Calculated properties

Compound; Space group; measured; Method; Remark; Result
Ra2HgP2 (radium mercury phosphide); Ibam, No. 72; -; HSE06; -; calculated minimum vertical gap between the valence and conduction bands 1.36 eV
Pb2OS; P4/nmm, No. 129; -; r2SCAN+rVV10; -; calculated minimum vertical gap between the valence and conduction bands 1.51 eV
γ-Ag3SI; -; Ag3SI (α, Im-3m): optical gap 1.47 eV (298 K, quenched, photoacoustic spectroscopy); HSE06; -; calculated minimum vertical gap between the valence and conduction bands 2.00 eV
Ba3Nd8HgPd4O20; I4/m, No. 87; -; r2SCAN; 4f levels left out; calculated minimum vertical gap between the valence and conduction bands 2.41 eV
BaLu2NiO5 (barium lutetium nickel oxide); P4/mbm, No. 127; -; HSE06; -; calculated minimum vertical gap between the valence and conduction bands 4.41 eV
Na3Si5B3O16; P6_3, No. 173; -; r2SCAN; -; calculated minimum vertical gap between the valence and conduction bands 6.20 eV
TlAlS2 (thallium aluminum sulfide); C2/c, No. 15; -; HSE06; -; "calculated minimum vertical gap between the valence and conduction bands 3.30 eV; mass density 4.38 g/cm3; energy relative to competing phases 18 meV atom⁻¹"
Ag2SiSe3; Cmc2_1, No. 36; -; HSE06; -; calculated minimum vertical gap between the valence and conduction bands 1.80 eV
RbInBr2 (rubidium indium bromide); I4_1/amd, No. 141; -; HSE06; -; calculated minimum vertical gap between the valence and conduction bands 3.06 eV
NaAs2F7; C2, No. 5; -; r2SCAN; -; calculated minimum vertical gap between the valence and conduction bands 5.59 eV
layered perovskite K2ZnF4; -; -; HSE06; -; calculated minimum vertical gap between the valence and conduction bands 8.13 eV
Sn3Sb2Se6; Pnma, No. 62; -; HSE06; -; calculated minimum vertical gap between the valence and conduction bands 0.99 eV